Q: What does vdW-DF-C09 give for the Co$_{3}$Ti$_{2}$Y(110) surface (P4/mmm) (slab thickness = 6.3 Å) (remark: doubtful)?
A: The D(E) averaged from about 0.2 eV below to about 0.2 eV above E$_{F}$ is 0.999 states/eV per atom.

Task: estimate the MACE-MPA-0 (machine-learned potential) result for copper at the palladium position in InPd$_{3}$ (Pm$\bar{3}$m) (substituted fraction x = 1/24).
Answer: energy of substitution 0.08 eV